Simulation summary

Calculations on CaAgAu3 [Cmcm] with r2SCAN yield a ⟨V_Bader⟩(Ca) of 14.2 Å³, a ⟨V_Bader⟩(Ag) of 18.6 Å³ and a ⟨V_Bader⟩(Au) of 24.0 Å³.
With r2SCAN, we obtain for Y4CuGa [C2/c] a ⟨V_Bader⟩(Y) of 22.8 Å³, a ⟨V_Bader⟩(Cu) of 30.0 Å³ and a ⟨V_Bader⟩(Ga) of 39.3 Å³.
Calculations on rhombohedral HgZnSeS [R3m] with r2SCAN+rVV10 yield a ⟨V_Bader⟩(Hg) of 24.9 Å³, a ⟨V_Bader⟩(Zn) of 14.5 Å³, a ⟨V_Bader⟩(Se) of 31.0 Å³ and a ⟨V_Bader⟩(S) of 25.3 Å³.
Calculations on perrierite-type Sr4Ti5Si4O22 [C2/m] with r2SCAN yield a ⟨V_Bader⟩(Sr) of 16.2 Å³, a ⟨V_Bader⟩(Ti) of 6.9 Å³, a ⟨V_Bader⟩(Si) of 2.8 Å³ and a ⟨V_Bader⟩(O) of 14.3 Å³.
Calculations on Mn4SnH2Si4B2O18 [P-1] with r2SCAN+U yield a ⟨V_Bader⟩(Mn) of 11.0 Å³, a ⟨V_Bader⟩(Sn) of 9.6 Å³, a ⟨V_Bader⟩(H) of 1.5 Å³, a ⟨V_Bader⟩(Si) of 2.8 Å³, a ⟨V_Bader⟩(B) of 1.2 Å³ and a ⟨V_Bader⟩(O) of 15.0 Å³.
With r2SCAN, we obtain for Sr3Mg2Al7 [R-3m] a ⟨V_Bader⟩(Sr) of 20.1 Å³, a ⟨V_Bader⟩(Mg) of 8.2 Å³ and a ⟨V_Bader⟩(Al) of 28.6 Å³.
With r2SCAN+rVV10, we obtain for monoclinic C12H18BaN8O10 [C2] a ⟨V_Bader⟩(Ba) of 23.9 Å³, a ⟨V_Bader⟩(C) of 7.7 Å³, a ⟨V_Bader⟩(O) of 16.3 Å³, a ⟨V_Bader⟩(N) of 11.7 Å³ and a ⟨V_Bader⟩(H) of 4.5 Å³.
Calculations on Ti5H6 [Immm] with r2SCAN yield a ⟨V_Bader⟩(Ti) of 12.9 Å³ and a ⟨V_Bader⟩(H) of 6.1 Å³.
With r2SCAN, we obtain for rhombohedral CeZnAsN [R-3m] a ⟨V_Bader⟩(Ce) of 18.1 Å³, a ⟨V_Bader⟩(Zn) of 14.1 Å³, a ⟨V_Bader⟩(As) of 25.7 Å³ and a ⟨V_Bader⟩(N) of 14.9 Å³.
Calculations on Ba3YRh2O9 [P-3m1] with r2SCAN yield a ⟨V_Bader⟩(Ba) of 21.7 Å³, a ⟨V_Bader⟩(Y) of 11.5 Å³, a ⟨V_Bader⟩(Rh) of 10.3 Å³ and a ⟨V_Bader⟩(O) of 12.4 Å³.
Calculations on monoclinic C2H6CdO6 [P21/c] with r2SCAN+rVV10 yield a ⟨V_Bader⟩(Cd) of 14.8 Å³, a ⟨V_Bader⟩(H) of 3.2 Å³, a ⟨V_Bader⟩(C) of 6.3 Å³ and a ⟨V_Bader⟩(O) of 17.5 Å³.
With r2SCAN, we obtain for chalcopyrite CaGeN2 a ⟨V_Bader⟩(Ca) of 12.4 Å³, a ⟨V_Bader⟩(Ge) of 9.1 Å³ and a ⟨V_Bader⟩(N) of 15.6 Å³.
With r2SCAN, we obtain for triclinic Mo9Ni7P6 [P-1] a ⟨V_Bader⟩(Mo) of 13.4 Å³, a ⟨V_Bader⟩(Ni) of 10.7 Å³ and a ⟨V_Bader⟩(P) of 13.4 Å³.
Calculations on hexagonal CaLaGe [P-62m] with r2SCAN yield a ⟨V_Bader⟩(Ca) of 15.7 Å³, a ⟨V_Bader⟩(La) of 29.7 Å³ and a ⟨V_Bader⟩(Ge) of 42.0 Å³.
With r2SCAN, we obtain for orthorhombic Er2Ni2In [Cmmm] a ⟨V_Bader⟩(Er) of 16.4 Å³, a ⟨V_Bader⟩(Ni) of 17.8 Å³ and a ⟨V_Bader⟩(In) of 29.5 Å³.
With r2SCAN, we obtain for Ba3LaRu2O9 [P63/mmc] a ⟨V_Bader⟩(Ba) of 23.8 Å³, a ⟨V_Bader⟩(La) of 17.6 Å³, a ⟨V_Bader⟩(Ru) of 9.9 Å³ and a ⟨V_Bader⟩(O) of 13.8 Å³.